Calculated properties

AlNiLiBr₆ in R3, no. 146 was studied in r²SCAN (remark: the magnetic order is undecided), where its net magnetization equals 0.2 μB/atom.

AlCaAs in P4/nmm, no. 129 was studied in r2SCAN+rVV10, where its net magnetization equals 0.0 μB/atom.